Simulation summary

crystal; symmetry; case; method; remark; result
hexagonal Ta3SnS6; P63/mcm, #193; -; revPBE; -; density of states within about 0.4 eV of the Fermi level 0.262 states/eV per atom
hexagonal TaNb5N6; P-6m2, #187; -; DFT-LDA; -; density of states within about 0.4 eV of the Fermi level 0.212 states/eV per atom
monoclinic RuMn3O8; Pm, #6; +1.6% strain along [100], no Poisson relaxation; GGA-PBE; "not the ground state; doubtful"; "density of states within about 0.4 eV of the Fermi level 0.232 states/eV per atom; spin polarisation near the Fermi level 35.53 %; largest spin moment on one atom 2.789 μB; energy relative to the unstrained cell 0.782 meV/atom; uniaxial stress, positive in tension 2.028 GPa"
hexagonal LiCo6P4; P-6m2, #187; -; GGA-PBE; -; density of states within about 0.4 eV of the Fermi level 0.595 states/eV per atom
Pt4SSe4Te3; Pm; +3.6% shear strain between [010] and [001]; DFT-LDA; doubtful; density of states within about 0.4 eV of the Fermi level 0.310 states/eV per atom
trigonal Ta4RuS8; P-3m1, #164; (0001) biaxial strain, ε = -1.5%; LDA+SOC; -; density of states within about 0.4 eV of the Fermi level 0.522 states/eV per atom
Co2Al13Pb; Amm2; -; LAK; -; density of states within about 0.4 eV of the Fermi level 0.485 states/eV per atom
orthorhombic Ir2NiRhAl8; C222, #21; -; r2SCAN meta-GGA; -; density of states within about 0.4 eV of the Fermi level 0.393 states/eV per atom
BaPb3; R-3m; -; r2SCAN meta-GGA; -; density of states within about 0.4 eV of the Fermi level 0.479 states/eV per atom
LiTi2S4; Fd-3m; -; GFN1-xTB (tight binding); -; density of states within about 0.4 eV of the Fermi level 0.867 states/eV per atom
hexagonal ScTaP2; P-6m2, #187; P-6m2-ordered, unlike-pair fraction 5%; GGA-PBEsol; -; "density of states within about 0.4 eV of the Fermi level 0.404 states/eV per atom; energy relative to the P-6m2 order with 30% unlike pairs 67.09 meV/atom"
tetragonal IrCo2NiSi8; P4/mmm, #123; at a pressure of 4 GPa; GGA-PBEsol; -; density of states within about 0.4 eV of the Fermi level 0.284 states/eV per atom
cubic Co3NiSi8; Pm-3m, #221; biaxially strained by -4.5% in the (110) plane, cell otherwise fixed; GGA-PBE; doubtful; density of states within about 0.4 eV of the Fermi level 0.264 states/eV per atom
Ta3NbS10; Pmm2; -; revPBE; -; density of states within about 0.4 eV of the Fermi level 0.465 states/eV per atom
HfZrTaN3; P3m1; -; GGA-PBE; -; density of states within about 0.4 eV of the Fermi level 0.366 states/eV per atom
trigonal Ni5Cu3In4; P3m1, #156; uniaxial strain ∥ [0001]: +2%; DFT-LDA; -; density of states within about 0.4 eV of the Fermi level 0.556 states/eV per atom
NbW3S8; Pmm2; +2.25% shear strain between [100] and [001]; DFT-LDA; -; density of states within about 0.4 eV of the Fermi level 0.230 states/eV per atom
Chevrel-phase NaMo6Se8; -; (0001) biaxial strain, ε = +2.4%; MS2; -; density of states within about 0.4 eV of the Fermi level 0.541 states/eV per atom
orthorhombic Y2CoZn4Pb4; Pmm2, #25; (010) biaxial strain, ε = +1%; DFT-LDA; -; density of states within about 0.4 eV of the Fermi level 0.507 states/eV per atom
tetragonal HfZr2NbO8; P-4m2, #115; -; DFT-LDA; doubtful; density of states within about 0.4 eV of the Fermi level 0.254 states/eV per atom
W3Mo5N8; P-3m1; -3% biaxial strain in the (0001) plane, other dimensions held; r2SCAN meta-GGA; -; "density of states within about 0.4 eV of the Fermi level 0.331 states/eV per atom; mean in-plane stress, positive in tension -31.17 GPa"
trigonal ordered Ge0.75Si1.25C; P3m1, #156; at a pressure of 1.5 GPa; GGA-PBE; -; density of states within about 0.4 eV of the Fermi level 0.228 states/eV per atom
monoclinic W3HfO8; P2/m, #10; -; WC; -; density of states within about 0.4 eV of the Fermi level 0.408 states/eV per atom
VW2TaO8; Cmm2; -; LAK; -; density of states within about 0.4 eV of the Fermi level 0.359 states/eV per atom